Computed values

With HSE03, we obtain for In2GaAlSe6 [P-6m2] (at 1.5 GPa) (remark: doubtful: the step to a band edge, which was taken from another method's bands, may not hold here) a calculated E_gap of 0.00 eV. With PBE0@PBE, we obtain for Sn3SiO8 [Cmmm] a calculated E_gap of 3.46 eV. Calculations on a freestanding sheet of W2Te3S with HSE06 yield a calculated E_gap of 1.68 eV. With PBEsol, we obtain for HfZrO4 (hafnium zirconate) [Pc] (-3% (001) biaxial strain) a calculated E_gap of 3.99 eV. Calculations on W2MoS4Se2 [P3m1] (uniaxially strained by +1% along [0001]) with GFN1-xTB (tight binding) yield a calculated E_gap of 1.12 eV. Calculations on Ru3O4 [Fd-3m] with LDA+U yield a calculated E_gap of 0.00 eV. With HSE06@PBE, we obtain for NaLiB2O4 [I-4] (uniaxially strained by -1.2% along [110]) a calculated E_gap of 8.56 eV. With r2SCAN, we obtain for W4S3Se5 [P3m1] (P3m1 ordering, 15% unlike pairs) a calculated E_gap of 0.52 eV.